Computed values

rVV10 predicts that Ge on the Bi site (Ge_Bi) in SrBi2O4 (space group R-3m) (site fraction 1/8) has a ΔE_sub of -0.83 eV.
r2SCAN+D3(BJ) gives Al on the Sn site (Al_Sn) in TaSn2S4Se2 (space group P-3m1) (site fraction 1/8) a ΔE_sub of -1.07 eV.
PBEsol predicts that Cl on the O site (Cl_O) (site 3 of 3) in Ba4AgAuO6 (space group Cmcm) (site fraction 1/12) has a ΔE_sub of 1.71 eV.
rev-vdW-DF2 predicts that Ge on the Si site (Ge_Si) (site 2 of 3) in La2Pt3NiSi4 (space group C222) (site fraction 1/12) (remark: doubtful: it includes the strain energy of another functional's geometry) has a ΔE_sub of 0.49 eV.
N12 gives In on the Sn site (In_Sn) (5-fold site) in SrRh2Sn2 (space group Cmme) (site fraction 1/12) (remark: doubtful: it includes the strain energy of another functional's geometry) a ΔE_sub of 0.70 eV.
HSE06 predicts that Cd on the Ag site (Cd_Ag) (next to 5 Ag and 5 Sc) in Sc2AuAg3 (space group P4mm) (site fraction 1/12) has a ΔE_sub of 0.03 eV.
PBEsol gives Pb substituting for Sn in Sr2Ni4SnAs3 (space group P-4m2) (1 in 4) a ΔE_sub of 0.86 eV.
vdW-DF2 predicts that S on the Se site (S_Se) (site 1 of 4) in In3GaSe4 (space group P-6m2) (site fraction 1/24) (remark: doubtful: it includes the strain energy of another functional's geometry) has a ΔE_sub of -0.19 eV.
r2SCAN gives Zn substituting for Ga in Ru2GaB (space group P21/m) (1 in 8) a ΔE_sub of 0.40 eV.
PBEsol predicts that Bi on the Ta site (Bi_Ta) in a sheet of Hf2TaSSe5 (site fraction 1/5) (remark: doubtful) has a ΔE_sub of 1.89 eV.
r2SCAN predicts that W on the Sc site (W_Sc) in ScRhAu2 (space group P4/mmm) (site fraction 1/8) has a ΔE_sub of 5.13 eV.
PET-OMat-S (machine-learned potential) predicts that Ru substituting for Hf (15-fold site) in Hf3AlN (space group Cmcm) (1 in 18) has a ΔE_sub of 1.31 eV.
BEEF-vdW predicts that Ga substituting for B in Mg2Ir5B2Ge (space group P4/mbm) (1 in 8) (remark: doubtful: it includes the strain energy of another functional's geometry) has a ΔE_sub of 2.11 eV.
MACE-MPA-0 (machine-learned potential) gives Cu on the Co site (Cu_Co) in CoNi3Al4 (space group C2/m) (site fraction 1/4) a ΔE_sub of 0.77 eV.
SOGGA predicts that Mg on the In site (Mg_In) in InSnSb2 (space group R-3m) (site fraction 1/7) (remark: doubtful: it includes the strain energy of another functional's geometry) has a ΔE_sub of -0.19 eV.
r2SCAN predicts that Li on the Ag site (Li_Ag) (site 7 of 8) in AuAg8In3 (space group P3m1) (site fraction 1/32) has a ΔE_sub of -0.56 eV.
HSE06 gives W on the vanadium site (W_V) in FeVO4 (space group I-4m2) (site fraction 1/4) (remark: doubtful: it includes the strain energy of another functional's geometry) a ΔE_sub of 1.70 eV.
r2SCAN predicts that Li on the Si site (Li_Si) in orthorhombic SiS2 (space group Ibam) (site fraction 1/12) (remark: doubtful: it includes the strain energy of another functional's geometry) has a ΔE_sub of 2.13 eV.
r2SCAN+D4 gives C on the N site (C_N) in La9In3N2 (space group P-3m1) (site fraction 1/4) a ΔE_sub of 2.41 eV.
HSE06 predicts that Ge substituting for Al in γ-TiAl (space group P4/mmm) (1 in 16) has a ΔE_sub of -0.40 eV.
PBEsol gives Ni on the Cu site (Ni_Cu) in CsCu3O2 (space group P-3m1) (site fraction 1/18) a ΔE_sub of 0.46 eV.
HSE06+D3(BJ) predicts that As on the Se site (As_Se) (site 7 of 10) in ZrSnPt3Se10 (space group P3m1) (site fraction 1/30) has a ΔE_sub of 0.48 eV.
r2SCAN+D3(BJ) predicts that Sn substituting for Ge in MgAg2GeS4 (space group Pmn21) (1 in 4) has a ΔE_sub of -0.07 eV.
r2SCAN+rVV10 predicts that Cd on the Ru site (Cd_Ru) in RuAl2 (space group I4/mmm) (site fraction 1/16) has a ΔE_sub of 3.48 eV.